Calculated properties

Calculations on HoIr (Pm-3m) with r2SCAN meta-GGA (remark: 4f moments left out; the magnetic order is undecided) yield a magnetization M of 0.0 μB/atom.
With MS2, we obtain for Pt3Cu (Cmmm) a magnetization M of 0.0 μB/atom.
Calculations on Pb8Ti7SnO32 (Fmm2) with HSE06 hybrid DFT yield a magnetization M of 0.0 μB/atom.
Calculations on LiMn2Ni9 (P4/mmm) with r2SCAN meta-GGA yield a magnetization M of 1.0 μB/atom.